DFT results

LAK on r²SCAN geometries gives GaP (space group F-43m) doped with 3.9×10²⁰ cm⁻³ Sn occupying 1.56% of the Ga sublattice (periodic charge-neutral doping, pristine r2SCAN lattice constants, SOC not included) (remark: the same calculation in HSE06 missed its lab check; the sampled k-points may miss some valleys) an optical effective mass (undoped host with as many electrons in jellium) of 0.401 m_e and a unscreened plasma energy (undoped host with as many electrons in jellium) of 1.15 eV.
r²SCAN predicts that BAs (space group F-43m) doped with 5.7×10²⁰ cm⁻³ Be occupying 1.56% of the B sublattice (periodic charge-neutral doping, pristine r2SCAN lattice constants, SOC not included) (remark: the same calculation in HSE06 missed its lab check) has an optical effective mass (undoped host with as many holes in rigid bands) of 0.327 m_e and a unscreened plasma energy (undoped host with as many holes in rigid bands) of 1.55 eV.